First-principles data

[PBEsol] CsH5P2O8 [P-1, no. 2], ε_biax = +1.5% in the (100) plane: average electron effective mass = 0.50 m₀